DFT results

Ge1 Si3 Sn6 in R3m
functional: DFT (PBEsol)
volume: 28.7 Å³/atom

SnSi4O9 in C2
functional: DFT (PBEsol)
hole mass (harmonic mean over directions): 2.833 m_e

L12 TiIr3 in Pm-3m, at 2 GPa
functional: r2SCAN meta-GGA
lattice constant a: 3.843 Å
density: 18.27 g/cm³
mean distance to the nearest neighbour: 2.717 Å
shortest distance from Ir to its first shell of neighbours: 2.717 Å
longest distance from Ir to its first shell of neighbours: 2.717 Å
change in volume: -0.618 %
measured: TiIr3 (L1_2, Pm-3m) at ambient pressure: a = 3.847 Å

C1 Mo1 N5 Nb1 W4 in Pm
functional: r2SCAN meta-GGA
volume: 10.3 Å³/atom